First-principles data

gaseous Ge(SiH3)3, name: tris(silyl)germanium / ωB97X-D3(BJ) / central atom–ligand distance d(Ge–Si): 2.350 angstrom / angle Si-Ge-Si: 115 deg
wurtzite Al0.75Y0.25N(0001) film sandwiched between Si-terminated CoSi2(111) electrodes under short-circuit conditions, 8 cation planes thick, ordered alloy with zigzag chains of the rarer cation, fluorite-type CoSi2 strained to fit the film, abrupt single-domain model / HSE06 band edges on the r2SCAN+rVV10 line-up (remark: this method missed its lab check; an electrode reconstructed) / electron injection barrier at the electrode from which the polarization points away: 1.06 eV / Φ_n (P pointing toward the interface): 1.63 eV / φ_Bp at the interface where P points from the electrode into the film: 2.99 eV / hole Schottky barrier height with polarization pointing toward the interface: 2.42 eV
uncovered (0001) face of ruthenium, surface Ru atom (bonded to H and 9 Ru; 0.1 Å below the adsorbate-free surface's top heavy atom) beside the adsorbed product of the step Ta(NMe2)5 → Ta(NMe2)4* + NMe2*, 0.99 nm⁻² coverage / r2SCAN ΔSCF on r2SCAN+rVV10 geometries (remark: its lab check passed, but had no case like this; the product may have lower forms) / Ru 3d5/2 core-level binding energy (CLBE, Fermi-level reference, aligned to one measured peak): 279.65 eV / Ru 3d5/2 binding energy shift relative to the substrate peak: -0.34 eV / initial-state contribution to the Ru 3d5/2 core-level shift relative to the substrate peak: -0.31 eV / ΔBE_final(Ru 3d5/2) vs. substrate peak: -0.03 eV
amorphous InZnO_x (In/Zn = 1/3), O atom (bonded to 2 In and 2 Zn; 3.33 Å from the defect) at an O vacancy holding one H (charge -1; as H on metal; the missing O was bonded to 4 Zn; nearest metals Zn at 1.3 Å, Zn at 1.7 Å, Zn at 1.7 Å, Zn at 2.8 Å and In at 3.3 Å) / LAK on r2SCAN geometries (remark: such values missed their lab check; a learned potential made the glass; it may ionize in a larger cell; metals trap two of the electrons, and in HSE06 such forms are almost never as stable as charge +1; includes a lasting rearrangement of the glass) / oxygen-17 quadrupolar coupling C_Q: 1.87 MHz
Mo [Im-3m, No. 229], Ti-C pair (Ti on Mo's site and interstitial C), 1.93 Å pair in a 108-site cell, 4 host atoms common to both first shells, C–Mo coordination number 5 / DFT-r2SCAN / relaxation volume difference ΔΩ_rel (pair minus sum of isolated defects): -0.9 Å3 / max. displacement of a matrix atom: 0.35 angstrom / Ti Bader charge: 1.25 e / minimum Ti-Mo distance: 2.61 angstrom / Ti off-site displacement: 0.37 angstrom / C Bader charge: -1.55 e
CuLaSb2 [P4/nmm, No. 129], structure optimized with r2SCAN / DFT-r2SCAN (remark: without dispersion, so weakly bound layers or chains may lie too far apart) / v_F (Fermi-surface average): 9.79 ×10⁵ m/s
W [Im-3m, No. 229], free-standing 0.67 nm thick (110) film, 3 layers of atoms, upper face decorated with ordered hydrogen adatoms at an areal density of 7 nm⁻² / RPBE on rescaled r2SCAN geometries / electronic density of states D(E_F) per atom of the conducting material: 0.804 states/(eV atom)
cleavage of the TaO–NH2 bond in gas-phase TaO(NH2) / r2SCAN-D4//ωB97X-D3(BJ) (remark: not checked against measurements) / bond dissociation energy D_0: 4.11 eV
Al-doped tetragonal (P42/nmc) HfO2 with Al on 12.5% of cation sites and compensating vacancies on 3.12% of O sites, fully relaxed, single Hf28Al4O62 SQS / DFT-r2SCAN (remark: not checked against measurements; the tetragonal cell is distorted, and is tetragonal only on average) / average high-frequency dielectric constant ε_∞: 4.44
atomic F on the Al/Ni-terminated NiAl(110) surface, 1.4 F atoms/nm², most stable site / rev-vdW-DF2 (remark: has an imaginary mode, so a lower structure may lie near) / Δr_max (host atoms): 0.24 angstrom / elastic strain energy stored in the host lattice: 0.16 eV
bare Cu(111), full inhibitor layer of 1,2-ethanedithiol (bound by ethanedithiol → C2H5S2* + ½ H2), 1.48 nm² cell, 6.1 molecules per nm² / r2SCAN+rVV10 / mean surface-adsorbate S-Cu bond length: 2.31 angstrom / mean net Bader charge of the largest adsorbed fragment per molecule: -0.41 e / change in the cell's dipole moment from the uninhibited surface (positive if its positive end points outward): 0.31 e Å
2H-S2W, C_S / r2SCAN+rVV10 with HSE06 band edges (remark: a further charge may be stable) / most positive stable charge state: 0.00 e / lower limit of the stable charge states: -1 e